{"compound": "YHBrI", "space_group": "P-6m2, #187", "method": "r2SCAN+D3(BJ)", "unit-cell parameter a [Å]": 3.905, "lattice parameter c [Å]": 14.76}
{"compound": "Cs2AgPbCl6", "space_group": "I4/m", "system": "Br substituting for Cl (site 1 of 2), 1 in 18", "method": "PBEsol", "unit-cell parameter a [Å]": 7.508, "lattice parameter c [Å]": 10.66, "mean dopant-site bond length (CN = 2) [Å]": 2.748, "volume change per atom [%]": 0.872}
{"compound": "YNiP2", "space_group": "I-4m2, #119", "method": "r²SCAN", "unit-cell parameter a [Å]": 3.810, "lattice parameter c [Å]": 9.128}
{"compound": "YScCSe", "space_group": "P-3m1, #164", "system": "arsenic atom occupying a carbon lattice site (next to 6 Sc), 1 out of 8", "method": "r²SCAN", "unit-cell parameter a [Å]": 3.693, "lattice parameter c [Å]": 12.81, "mean dopant-site bond length (CN = 6) [Å]": 2.626, "volume change per atom [%]": 2.961}
{"compound": "Ti3VCN3", "space_group": "R3m, #160", "method": "r²SCAN", "unit-cell parameter a [Å]": 2.980, "lattice parameter c [Å]": 29.25, "ρ_calc [g/cm³]": 5.503, "mean nearest-neighbor separation [Å]": 2.093, "minimum nearest-neighbour distance [Å]": 2.058}
{"compound": "A-Gd2O3", "system": "molybdenum atom occupying a gadolinium lattice site, 1 out of 12", "method": "PBEsol", "unit-cell parameter a [Å]": 3.670, "lattice parameter c [Å]": 5.862, "mean dopant-site bond length (CN = 7) [Å]": 2.354, "volume change per atom [%]": -1.275}
{"compound": "Mn", "space_group": "Fm-3m, #225", "system": "zinc on a lattice site, 1 out of 27", "method": "r²SCAN", "unit-cell parameter a [Å]": 3.482, "mean dopant-site bond length (CN = 12) [Å]": 2.536, "volume change per atom [%]": 1.004}
{"compound": "chalcopyrite ZnSnAs2", "system": "scandium atom occupying a zinc lattice site, doped with 25% scandium", "method": "r²SCAN", "unit-cell parameter a [Å]": 5.953, "lattice parameter c [Å]": 11.93, "mean dopant-site bond length (CN = 4) [Å]": 2.625, "volume change per atom [%]": 4.482}
{"compound": "MgSc6HfO12", "space_group": "C2, #5", "method": "HSE06", "unit-cell parameter a [Å]": 11.85, "lattice constant b [Å]": 8.635, "lattice parameter c [Å]": 5.827}
{"compound": "Ba2NiCu", "space_group": "R3m, #160", "method": "r²SCAN", "unit-cell parameter a [Å]": 4.341, "lattice parameter c [Å]": 25.25, "ρ_calc [g/cm³]": 4.799, "mean nearest-neighbor separation [Å]": 2.870, "minimum nearest-neighbour distance [Å]": 2.506}
{"compound": "Ta8V", "space_group": "I4/mmm, #139", "system": "scandium atom occupying a tantalum lattice site (14-fold site), 1 out of 24", "method": "r²SCAN", "unit-cell parameter a [Å]": 9.873, "lattice parameter c [Å]": 3.272, "mean dopant-site bond length (CN = 14) [Å]": 3.087, "volume change per atom [%]": 1.075}
{"compound": "La2RuRhGe4", "space_group": "Pm, #6", "method": "r²SCAN", "unit-cell parameter a [Å]": 4.299, "lattice constant b [Å]": 4.261, "lattice parameter c [Å]": 9.200, "ρ_calc [g/cm³]": 7.828, "mean nearest-neighbor separation [Å]": 2.657, "mean Ru–neighbor distance (4 nearest neighbors) [Å]": 2.447}